Computed values

Pt3RhIr3Fe2 [No. 8]; LDA (remark: not the ground state; doubtful: it includes the strain energy of another functional's geometry); energy of mixing from Fe2Ir4Pt3 and Fe2Rh4Pt3 in the C2/m structure -9.531 meV/atom